DFT results

Formula; Symmetry; Case; Theory; Remark; Result
wolframite-type ScNbO4; P2/c; In substituting for Nb, 1 in 4; r2SCAN+rVV10; -; "net μ_spin per cell 2 μ_B; max. atomic spin moment ms 0.714 μ_B"
trigonal MnPd2O6 (manganese palladium oxide); P-31m; neutral palladium vacancy, 27-atom cell; rVV10; -; "net μ_spin per cell 5 μ_B; max. atomic spin moment ms 1.539 μ_B"
tetragonal VMoO5 (vanadium molybdenum oxide); P4/n; iron replacing molybdenum, 1 in 4; HSE06 hybrid DFT; -; "net μ_spin per cell 4 μ_B; max. atomic spin moment ms 3.809 μ_B"
K3BP2; C2/c; neutral B vacancy, 24-atom cell; r2SCAN meta-GGA; -; "net μ_spin per cell 1 μ_B; max. atomic spin moment ms 0.188 μ_B"
cubic Ba3Fe2O5Br2; I213; fluorine replacing oxygen (4-fold site), 1 in 10; r2SCAN+rVV10; not the ground state; "net μ_spin per cell 19 μ_B; max. atomic spin moment ms 3.715 μ_B"
chalcopyrite CuBSe2; -; hafnium replacing copper, 1 in 8; DFT (PBEsol); doubtful: the moment doesn't fit the electron count, so bands are partly filled on this k-mesh; "net μ_spin per cell 1.19 μ_B; max. atomic spin moment ms 0.483 μ_B"
stannite Cu2ZnGeS4; I-42m; Se substituting for Cu, 1 in 8; r2SCAN meta-GGA; doubtful; "net μ_spin per cell 0.333 μ_B; max. atomic spin moment ms 0.079 μ_B"
MgCd2ZnSe4; P-42m; neutral Zn vacancy, 32-atom cell; DFT (PBEsol); doubtful: the moment doesn't fit the electron count, so bands are partly filled on this k-mesh; "net μ_spin per cell 0.650 μ_B; max. atomic spin moment ms 0.064 μ_B"
delta-Pd2Al3; P-3m1; vanadium replacing aluminum (6-fold site), 1 in 18; HSE06 hybrid DFT; doubtful; net μ_spin per cell 2.923 μ_B
In3NPAs; Cm; neutral As interstitial, 36-atom cell; HSE06 hybrid DFT; doubtful; "net μ_spin per cell 0.500 μ_B; max. atomic spin moment ms 0.075 μ_B"
rhombohedral Ba2AlTaO6 (barium aluminum tantalum oxide); R-3m; zinc replacing aluminum (site 1 of 2), 1 in 4; r2SCAN meta-GGA; -; "net μ_spin per cell 1 μ_B; max. atomic spin moment ms 0.104 μ_B"
spinel MnO2; -; antimony replacing manganese, 1 in 8; DFT (PBEsol); not the ground state; "net μ_spin per cell 20 μ_B; max. atomic spin moment ms 2.517 μ_B"
monoclinic ScAl2N3 (scandium aluminum nitride); Cm; neutral nitrogen vacancy (site 1 of 6), 36-atom cell; r2SCAN meta-GGA; -; "net μ_spin per cell 1 μ_B; max. atomic spin moment ms 0.152 μ_B"
Ga6N4PAs; P3m1; neutral Ga vacancy (site 1 of 6), 36-atom cell; PBEsol+SOC; doubtful: the moment doesn't fit the electron count, so bands are partly filled on this k-mesh; "net μ_spin per cell 1.762 μ_B; max. atomic spin moment ms 0.328 μ_B; max. abs. orbital moment on a single atom 0.000 μ_B"
PbMn2Br6 (lead manganese bromide); -; tellurium replacing bromine (next to 3 Mn) in a sheet, 1 in 18; DFT (PBEsol); -; "net μ_spin per cell 29 μ_B; max. atomic spin moment ms 4.484 μ_B"
alpha-V2O5; Pmmn; hydrogen replacing oxygen (1-fold site), 5% H; DFT (PBEsol); doubtful: the moment doesn't fit the electron count, so bands are partly filled on this k-mesh; "net μ_spin per cell 0.879 μ_B; max. atomic spin moment ms 0.170 μ_B"
monoclinic Na2In2SiS6; Cc; iodine replacing sulfur (site 1 of 6), 1 in 24; r2SCAN meta-GGA; -; "net μ_spin per cell 1 μ_B; max. atomic spin moment ms 0.250 μ_B"
tetragonal SrMoO4; -; potassium replacing strontium, 1 in 8; r2SCAN meta-GGA; -; "net μ_spin per cell 0.999 μ_B; max. atomic spin moment ms 0.055 μ_B"
orthorhombic RbPS3; Immm; neutral phosphorus vacancy, 40-atom cell; DFT (PBEsol); -; "net μ_spin per cell 1 μ_B; max. atomic spin moment ms 0.193 μ_B"
monoclinic Al2O3 (aluminum oxide); Pm; neutral aluminum vacancy (site 5 of 6), 30-atom cell; r2SCAN meta-GGA; -; "net μ_spin per cell 3 μ_B; max. atomic spin moment ms 0.642 μ_B"
BeZn4Te5; R3m; Bi substituting for Zn (site 3 of 4), 1 in 16; DFT (PBEsol); doubtful: the moment doesn't fit the electron count, so bands are partly filled on this k-mesh; "net μ_spin per cell 0.630 μ_B; max. atomic spin moment ms 0.180 μ_B"
monoclinic CaSnAs2O8; C2/m; neutral arsenic vacancy, 48-atom cell; r2SCAN meta-GGA; -; "net μ_spin per cell 1 μ_B; max. atomic spin moment ms 0.340 μ_B"
monoclinic SrFeO2Cl; C2/m; neutral oxygen vacancy (3-fold site), 30-atom cell; r2SCAN meta-GGA; not the ground state; "net μ_spin per cell 28 μ_B; max. atomic spin moment ms 3.881 μ_B"
orthorhombic ZnSiN2; -; ruthenium replacing zinc, 12.5% Ru; DFT (PBEsol); -; "net μ_spin per cell 2 μ_B; max. atomic spin moment ms 1.092 μ_B"